DFT results

When V_Se^{0} in rhombohedral MgPbSeTe [R3m] (28 atoms per supercell) is calculated with HSE06, the calculated widest gap near the Fermi level is 1.169 eV and the calculated gap between filled and empty levels is 1.169 eV.

We ran PBEsol on BaAlSi [P-6m2] and found that its density of states within about 0.2 eV of the Fermi level is 0.569 states/eV per atom and its mean Fermi velocity is 4.282 10⁵ m/s.

We ran PBE+D3(BJ) on monoclinic BiVP2Br2 [Pm] and found that its density of states within about 0.4 eV of the Fermi level is 0.403 states/eV per atom, its spin polarisation near the Fermi level is 25.51 % and its largest spin moment on one atom is 0.238 μB.

We ran r2SCAN on Ca3La3Pb2 [R-3m] and found that its bulk modulus is 34 GPa.

We ran PBEsol on the (100) surface of orthorhombic BaSi (barium monosilicide) [Cmcm] (7.4 Å thick film) and found that its work function is 3.04 eV.

We ran PBEsol on Cl_O in cubic perovskite strontium titanium oxide (1 out of 24) and found that its mean distance from the doped site to its 2 nearest neighbours is 2.243 Å and its change in volume per atom is 3.286 %.

We ran PW91 on a fcc palladium(001) slab (17.4 Å thick film) (remark: doubtful: it includes the strain energy of another functional's geometry) and found that its surface energy is 1.48 J/m2. When Pd (fcc, Fm-3m) is measured, the mean surface energy is 2.1 J/m².

When a zinc-blende cadmium(II) oxide(110) slab (9.0 Å thick film) is calculated with PBE+D3, the surface energy is 1.05 J/m2. Measurements on CdO (Fm-3m) find a mean surface energy of 0.5 J/m² (rough surface enthalpy from heat of dissolution of powder, heat of solution calorimetry).

We ran LDA (VWN) on As_Sn in A15 niobium stannide (25% As-doped) (remark: doubtful) and found that its density of states within about 0.4 eV of the Fermi level is 0.905 states/eV per atom.

When orthorhombic SnSi4Ge3C2 [Imm2] is calculated with PBE, the volume is 17.8 Å³/atom.

We ran MACE-MPA-0 (machine-learned potential) on an orthorhombic HfTiN(100) slab [Pmn21] (6.3 Å thick film) and found that its surface energy is 2.16 J/m2.

When Pb_Sn in full-Heusler VCo2Sn (1 out of 8) is calculated with r2SCAN, the density of states within about 0.4 eV of the Fermi level is 0.610 states/eV per atom, the spin polarisation near the Fermi level is 94.00 %, the net spin moment of the cell is 24 μB and the largest spin moment on one atom is 1.196 μB.